TaAu5 intermetallic (Amm2, #38), (010) face, 7.0 Å thick film / DFT (PBEsol) / surface energy σ: 1.42 J/m^2
RuCoGaGe (ruthenium cobalt gallium germanide) (F-43m, #216), (110) face, 6.2 Å thick film / r2SCAN+rVV10 / surface energy σ: 1.58 J/m^2
TaW2Mo8 intermetallic (C2/m, #12), (100) face, 11.2 Å thick film / r2SCAN+SOC (remark: doubtful: it includes the strain energy of another functional's geometry) / surface energy σ: 3.73 J/m^2
FeAu4 intermetallic (I4/mmm, #139), (101) face, 8.4 Å thick film / DFT (PBEsol) / surface energy σ: 1.38 J/m^2
Mg3PtGa3Ge2 (magnesium platinum gallium germanide) (P-62m, #189), (10-10) face, 5.8 Å thick film / HSE06 hybrid DFT (remark: doubtful: it includes the strain energy of another functional's geometry) / surface energy σ: 0.90 J/m^2
BaCu2P4 (barium copper phosphide) (Fddd, #70), (010) face, 7.5 Å thick film / DFT (PBEsol) / surface energy σ: 0.83 J/m^2
Cs2MoOBr5 (100) surface (I4mm, #107), 7.5 Å thick film / r2SCAN meta-GGA / surface energy σ: 0.10 J/m^2
Sc5ZrSb6 (C2/m), (010) surface, 18.4 Å film / N12 (remark: doubtful: it includes the strain energy of another functional's geometry) / surface energy σ: 1.04 J/m^2
Ti2NbAl3 intermetallic (P-3m1, #164), (11-20) face, 9.0 Å thick film / DFT (PBEsol) / surface energy σ: 1.78 J/m^2
Sc4Ga2O (I4/mmm), (100) surface, 8.4 Å film / DFT (PBEsol) / surface energy σ: 1.44 J/m^2
Pd3S (palladium sulfide) (Cmcm, #63), (100) face, 14.6 Å thick film / r2SCAN+SOC (remark: doubtful: it includes the strain energy of another functional's geometry) / surface energy σ: 1.37 J/m^2
TlAuI6 (C2/m), (110) surface, 12.9 Å film / MACE-MPA-0 (machine-learned potential) / surface energy σ: 0.04 J/m^2